Simulation summary

## Be2CdZnSe4 (Amm2)
PBEsol results
mean electron effective mass: 0.16 electron masses

## AcZn2VN4 (I-42m), uniaxially strained by +1% along [001]
PBEsol results
volume: 13 Å³ per atom

## Au3SbSeTe3 (R3m)
r2SCAN results
calculated band gap: 0.0 eV

## hafnium dichloride (R3m)
optB88-vdW results
volume: 21 Å³ per atom

## NbNiSn (F-43m), under 4.5 GPa
HSE12s results
lowest optical phonon at the zone centre (negative if imaginary): 211.7 cm⁻¹

## Ni2AgCuIn2 (P3m1), (11-20) plane strained biaxially by -1%
r2SCAN results
remark: without LO-TO splitting
highest zone-center phonon frequency: 215 cm⁻¹

## Al2BP2As (P3m1)
rMS-RPBEl results
mean electron effective mass: 0.35 electron masses

## Mg2In3AlO8 (R-3m)
evGW0@PBEsol results
calculated smallest direct gap: 4.089 eV

## Sn3Ge2C (I-4m2)
revTPSS results
calculated band gap: 0.0 eV

## strontium dialuminate (C2/c), (001) plane strained biaxially by +2%
HSE06 results
calculated band gap: 5.3 eV
experiment: SrAl4O7 (C2/c): optical gap 5.11 eV (powder, doped with 15% Dy3+, combustion synthesis, UV absorption)

## Fr2CuAgO4 (Amm2), uniaxially strained by +2% along [100]
PBEsol results
remark: without LO-TO splitting
highest zone-center phonon frequency: 610 cm⁻¹

## YScCu2Ga2 (P-3m1)
r2SCAN+SOC results
density of states within about 0.2 eV of the Fermi level: 0.382 states/eV per atom

## Ti3SnO8 (Immm)
PET-MAD-S 1.6 (machine-learned potential) results
remark: doubtful: the cell and its end members may not have kept one structure
energy of mixing from TiO2 and SnO2 in the P42/mnm structure: 25.29 meV/atom

## Ir6Al2B (Fm-3m)
PBEsol results
formation energy: -0.4 eV per atom

## MoSbBi (I4/mmm)
vdW-DF-cx results
density of states within about 0.2 eV of the Fermi level: 0.579 states/eV per atom

## In2GaAlSb4 (I-4)
WC results
remark: doubtful: it includes the strain energy of another functional's geometry
formation energy: -0.1 eV per atom

## CsNaAg2Te2 (P-3m1)
SevenNet-0+D3(BJ) (machine-learned potential) results
remark: without LO-TO splitting
highest zone-center phonon frequency: 144 cm⁻¹

## Au2N2C2SO (Pm)
HSE06+D3 results
remark: doubtful: two programs disagree under rVV10
lattice constant c: 6.597 Å

## ZrAuLi2 (Pmm2)
PBEsol results
formation energy: -0.2 eV per atom

## In4Ga2P3As3 (P3m1)
AM05 results
remark: doubtful: the gap is so narrow that the bands may be crossed or inverted
calculated band gap: 0.0 eV

## CsRb2RhF6 (R-3)
PBEsol results
formation energy: -2.3 eV per atom

## PtAgCu2 (P4mm)
vdW-DF2 results
formation energy: 0.0 eV per atom

## Al3BP2As2 (Pmm2)
PBEsol results
remark: without LO-TO splitting
highest zone-center phonon frequency: 599 cm⁻¹

## Sr2Ca2SbBiO (I4mm), uniaxially strained by -2% along [001]
r2SCAN results
remark: without LO-TO splitting
highest zone-center phonon frequency: 303 cm⁻¹